Computed values

When the reaction [C4H10O2Si]H* + HfCp(NMe2)3 → [C4H10O2Si]Hf(C5H5)(NMe2)2* + HNMe2 (HfCp(NMe2)3 = (cyclopentadienyl)tris(dimethylamido)hafnium) at a full inhibitor layer of butyltrihydroxysilane (bound by Si(nBu)(OH)3 + H* → SiC4H11O2* + H2O; 2.8 per nm²), less one molecule per cell, on amorphous SiO$_2$ with 4.1 OH per 100 Å² of surface (in-plane cell area 1.45 nm²) is calculated with ωB97M-V//r2SCAN+rVV10 (remark: not checked against measurements; one patch of a glass that a learned potential made; the slab has a lower form), the transition-state energy (relative to the separated reactants) is -1.00 eV, the reaction energy (from the separated reactants to the adsorbed products) is -2.21 eV and the reaction energy (from the separated reactants to the separated products) is -1.53 eV.